DFT results

With HISS, we obtain for a Si dangling bond (backed by three Si) with Al in place of the Si near the interface of SiO2 on Si0.75Ge0.25(001) strained to Si (0.8 Å into the Si0.75Ge0.25 from interface 2) (remark: one site in one model; a hybrid's energy for a metal is a doubtful reference; not checked against measurements) a passivation reaction energy (negative if exothermic) exchanging atoms with fcc Al and Si (Fermi level at mid-gap of Si0.75Ge0.25) of -0.36 eV.

With HISS, we obtain for a Si dangling bond (backed by three N) with Al in place of the Si near the interface of Si3N4 on the polar faces of GaN (1.0 Å into the amorphous Si3N4 from interface 2, the N face, (000-1), of GaN against Si3N4) (remark: one site in one model; a hybrid's energy for a metal is a doubtful reference; not checked against measurements) a passivation reaction energy (negative if exothermic) exchanging atoms with fcc Al and Si (Fermi level at mid-gap of GaN) of -0.68 eV.